Computed values

Crystal; System; Functional; Remark; Result
otherwise hydrogen-terminated Ge(110) surface; reaction In(CH3)3(g) → In(CH3)2* + CH3* (dissociative adsorption) at two bonded surface atoms (bare Ge and bare Ge), A = 1.36 nm² per surface cell; r2SCAN+rVV10; -; "zero-point energy correction to the activation energy from the adsorbed state 0.00 eV; zero-point energy correction to the transition-state energy relative to the separated reactants 0.00 eV; ZPE contribution to the adsorption energy of the precursor state before reaction 0.00 eV; zero-point vibrational energy (ZPVE) correction to the reaction energy of the product relative to the separated reactants 0.06 eV"
amorphous SiO2 surface with 4.1 OH nm⁻²; etch step (*O)2Si(OH)2 + HF(g) + HF(g) → (*O)2SiF(OH) + HF(g) + H2O(g) (HF replacing OH, with a second HF as the proton's relay), four-coordinate silicon site, initial bond distances to oxygen 1.60, 1.63, 1.64 and 1.64 Å, 1.45 nm² cell; r2SCAN+rVV10; "one patch of a glass that a learned potential made; one site of one small amorphous model; the surface is metastable, as it has a lower form"; "zero-point correction to the activation barrier from the adsorbed state -0.06 eV; zero-point energy correction to the transition-state energy, relative to the separated reactants 0.10 eV; zero-point correction to the co-adsorption energy of both molecules before reaction 0.16 eV; zero-point energy correction to the reaction energy, from separated reactants to separated products 0.00 eV"